First-principles data

We ran DFT-HSE06 on a neutral Cu vacancy in CaCuO2 in Cmcm (32-atom cell, from the pure elements) (remark: doubtful: it includes the strain energy of another functional's geometry) and found that its formation energy E_f is 0.65 eV.